Computed values

Task: estimate the revTPSS result for Te replacing S in monazite-type CaSO4 in P2_1/c (substitution level 1/4).
Answer: computed widest gap near the Fermi level 3.369 eV and computed gap between filled and empty levels 3.369 eV

Task: estimate the HISS result for Cl replacing O in monoclinic IrK4O4 in C2/m (substitution level 1/16).
Answer: computed widest gap near the Fermi level 2.782 eV, computed gap between filled and empty levels 2.782 eV, net spin moment of the cell 11 μB and largest spin moment on one atom 1.527 μB

Q: What does DFT-HSE06 give for Br replacing Se in a sheet of NiSe2 (with 5.56% bromine)?
A: The computed widest gap near the Fermi level is 0.305 eV, the computed gap between filled and empty levels is 0.305 eV, the net spin moment of the cell is 1 μB and the largest spin moment on one atom is 0.858 μB.

Task: estimate the DFT (LDA) result for a neutral S vacancy (site 3 of 7) in rhombohedral HgCd7S7Se in R3m (supercell size: 48 atoms).
Answer: computed widest gap near the Fermi level 0.323 eV and computed gap between filled and empty levels 0.323 eV